DFT results

Q: What does LDA give for Pt6SiGe2 [P-6, #174] (remark: doubtful: it includes the strain energy of another functional's geometry)?
A: The energy of formation is -0.43 eV per atom.

Task: estimate the r2SCAN result for ordered BaZr0.5Hf0.5O3 [P4/mmm, #123].
Answer: calculated band gap 3.90 eV

Q: What does SevenNet-l3i5 (machine-learned potential) give for rutile hafnium(IV) oxide(001) (4.8 Å thin film)?
A: The surface energy is 2.23 J/m².

Q: What does MACE-MPA-0 (machine-learned potential) give for lutetium orthoniobate [P2_1, #4]?
A: The bulk modulus is 179 GPa.